DFT results

According to LDA, MgCd4ZnTe6 (Cm) (+1% biaxial strain in the (001) plane) has a mean electron effective mass of 0.07 m_e.